Calculated properties

## CuInOTe (space group P4/nmm)
DFT (r2SCAN) results
density of electronic states g(E) within roughly 0.2 eV on either side of the Fermi level: 0.318 states/eV per atom

## CuNb (space group Pm-3m)
DFT (PBEsol) results
density of electronic states g(E) within roughly 0.2 eV on either side of the Fermi level: 0.654 states/eV per atom
mean Fermi speed: 4.128 10⁵ m/s